Simulation summary

| compound | space group | system | lab value | theory | remark | result |
|---|---|---|---|---|---|---|
| vanadium indium oxide (VInO3) | R-3, no. 148 | - | - | CHGNet 0.3.0 (machine-learned potential) | - | shear modulus (Hill average) 33.84 GPa; Young's modulus (Hill average) 93.51 GPa; elastic constant C11 198.4 GPa; elastic constant C12 126.8 GPa; elastic constant C13 99.91 GPa; elastic constant C33 156.6 GPa |
| SrCaYAgSe4 | P2/m | +0.8% biaxial strain in the (001) plane | - | r2SCAN | - | theoretical smallest direct gap 1.752 eV |
| Mo-Ir compound Mo7Ir | Pm-3, no. 200 | - | - | OFR2 | doubtful | density of states within about 0.2 eV of the Fermi level 0.718 states/eV per atom |
| gamma′-TiCo3 | - | -2.4% (111) biaxial strain | - | MACE-MPA-0 (machine-learned potential) | - | energy relative to the unstrained cell 17.46 meV/atom; mean in-plane stress, positive in tension -10.51 GPa |
| BiInSb2Te6 | Cm, no. 8 | - | - | r²SCAN+D3(BJ) | - | lowest optical phonon at the zone centre (negative if imaginary) 35.27 cm⁻¹ |
| Ba-Zn-Ga compound BaZn3Ga | I4mm, no. 107 | - | - | r2SCAN | - | formation energy -0.3 eV per atom |
| Au-Cu compound Au3Cu | Pm-3m, no. 221 | - | Au3Cu (phase not stated): formation enthalpy -16.1 kJ/mol (298 K) | r2SCAN | - | formation energy 0.0 eV per atom |
| ordered Sr0.5Ca0.5S | R-3m, no. 166 | - | - | PBEsol+D3 | - | hole mass (harmonic mean over directions) 0.465 m_e |